Simulation summary

[r2SCAN+U] SrNi2F6 (P-31m): volumetric mass density = 4.24 g/cm3, E_compound − E_competing phases = 14 meV per atom
[r2SCAN] SrFeIrO6 (P312): volumetric mass density = 6.07 g/cm3, E_compound − E_competing phases = 13 meV per atom, E_coh = 4.99 eV per atom
[r2SCAN] ZrVAs (I4/mmm): volumetric mass density = 7.14 g/cm3, E_compound − E_competing phases = -78 meV per atom, E_coh = 5.39 eV per atom, Fermi-level density of states = 0.52 per eV per atom
[PBEsol] Ti2NbBi (P4_2/mmc): volumetric mass density = 9.04 g/cm3, E_compound − E_competing phases = 71 meV per atom, Fermi-level density of states = 1.71 per eV per atom
[r2SCAN+rVV10] Hg2ZnS3 (Cmc2_1): volumetric mass density = 6.70 g/cm3, E_compound − E_competing phases = 32 meV per atom, E_coh = 2.52 eV per atom
[r2SCAN+rVV10] Sr3Se2S (Cc): volumetric mass density = 3.18 g/cm3, E_compound − E_competing phases = 377 meV per atom, E_coh = 4.43 eV per atom
[r2SCAN] arsenopyrite-type RhP2 (P2_1/c): volumetric mass density = 6.04 g/cm3, E_compound − E_competing phases = -39 meV per atom, E_coh = 4.81 eV per atom [observed: density = 6.053 g/cm³ (arsenopyrite, 298 K)]
[r2SCAN+U] BaFe2(P2O7)F2 (Pmmn): volumetric mass density = 4.08 g/cm3, E_compound − E_competing phases = -22 meV per atom